DFT results

We ran MACE-MPA-0 (machine-learned potential) on the Si$_\text{Sn}$ defect in strontium stannate (SrSnO$_{3}$) [R-3c, rhombohedral] (site fraction 1/8) and found that its substitution energy is -1.97 eV.

We ran r²SCAN+SOC on the Sn$_\text{Mg}$ defect in intermetallic MgYPd$_{2}$ [P4/mmm, tetragonal] (site fraction 1/8) (remark: doubtful: it includes the strain energy of another functional's geometry) and found that its substitution energy is 0.19 eV.

We ran N12 on the Cd$_\text{In}$ defect (11-fold site) in intermetallic Cu$_{2}$In$_{3}$ [P-3m1, trigonal] (site fraction 1/18) (remark: doubtful: it includes the strain energy of another functional's geometry) and found that its substitution energy is -0.15 eV.

When Pd substituting for Ag in NiAgCu2In2 [P3m1] (1 in 6) is calculated with r²SCAN+SOC, the substitution energy is -0.81 eV.

We ran r2SCAN on the C$_\text{As}$ defect (site 3 of 6) in indium gallium arsenide In$_{2}$GaAs$_{3}$ [Pm, monoclinic] (site fraction 1/12) and found that its substitution energy is 3.20 eV.

When the Sc$_\text{Mo}$ defect in molybdenum (Mo) (site fraction 1/32) is calculated with OFR2 (remark: doubtful: it includes the strain energy of another functional's geometry), the substitution energy is -0.19 eV.

When Cr substituting for V in Cs2VF6 [Fm-3m] (1 in 4) is calculated with PBEsol, the substitution energy is 1.37 eV.

We ran r2SCAN on Re substituting for Nb in A15 Nb3Ge [Pm-3n] (1 in 24) and found that its substitution energy is -0.11 eV.